Calculated properties

harmonic transition-state theory on optB88-vdW//rev-vdW-DF2 gives the reaction Ru(EtCp)* + H* → Ru* + EtCpH* on Ru/Si-terminated CsCl-type RuSi(110) (EtCpH: 1-ethylcyclopentadiene) (remark: the same calculation in rev-vdW-DF2 missed its lab check on barriers; the saddle has no imaginary mode on a rigid slab; close to its periodic image, so may depend on the cell's size; the saddle is only one stage's, and another may be higher; the barrier may be too low, as DFT didn't follow the whole path; DFT didn't follow the whole path) a log10 of the forward rate constant in s⁻¹ at 200 °C, per site at unit coverages of -17.2, a log10 of the forward rate constant in s⁻¹ at 300 °C, per site at unit coverages of -12.3, a log10 of the forward rate constant in s⁻¹ at 400 °C, per site at unit coverages of -8.9 and a log10 of the reverse rate coefficient in s⁻¹ per surface site at 300 °C, for unit coverages of the reacting species of 2.8.